elementary step CH3C(CH3)NC(CH3)NC(CH2)CH2* + * → CH3C(CH2)NC(CH3)NC(CH2)CH2* + H* on Cu(111) by r²SCAN+rVV10//rev-vdW-DF2 (remark: the same calculation in rev-vdW-DF2 missed its lab check) -> activation barrier from the adsorbed reactant 0.59 eV